DFT results

When the B interstitial at the Σ5 (210)[001] symmetric tilt GB of L12 Al$_{3}$Sc (boundary loaded with 0.89 solute atoms per nm²) is calculated with r2SCAN (remark: not checked against measurements), the most-stable-site segregation energy, bulk Al$_{3}$Sc same-site reference, negative when bound is -0.89 eV.